{"formula": "rhombohedral TlLaSSe(112̄0) surface", "sg": "R3m", "case": "6.4 Å film", "xc": "rMS-RPBEl", "remark": "doubtful: it includes the strain energy of another functional's geometry", "surface energy σ [J m⁻²]": 0.51}
{"formula": "tetragonal HgPtCs₂Br₆(1 0 0) surface", "sg": "I4/mmm", "case": "11.7 Å film", "xc": "r²SCAN", "surface energy σ [J m⁻²]": 0.16}
{"formula": "Ca2Ti2SnO8", "sg": "C2/m", "case": "(110) surface, 10.5 Å film", "xc": "LDA+U", "remark": "doubtful: it includes the strain energy of another functional's geometry", "surface energy σ [J m⁻²]": 1.22}
{"formula": "tetragonal SnLaMg(1 0 0) surface", "sg": "P4/nmm", "case": "18.4 Å film", "xc": "PBEsol", "surface energy σ [J m⁻²]": 1.02}
{"formula": "hexagonal Zr₂Ge(101̄0) surface", "sg": "P6̄2m", "case": "6.4 Å film", "xc": "SOGGA", "remark": "doubtful: it includes the strain energy of another functional's geometry", "surface energy σ [J m⁻²]": 2.20}
{"formula": "tetragonal Ag₈Pt(0 0 1) surface", "sg": "I4/mmm", "case": "8.0 Å film", "xc": "SOGGA", "remark": "doubtful: it includes the strain energy of another functional's geometry", "surface energy σ [J m⁻²]": 1.33}
{"formula": "orthorhombic SrO₂(1 0 0) surface", "sg": "Cmcm", "case": "7.7 Å film", "xc": "LDA", "remark": "doubtful: it includes the strain energy of another functional's geometry", "surface energy σ [J m⁻²]": 0.55}
{"formula": "hexagonal CuY₂Mg₃(101̄0) surface", "sg": "P6₃/mmc", "case": "15.2 Å film", "xc": "SevenNet-0 (machine-learned potential)", "surface energy σ [J m⁻²]": 0.64}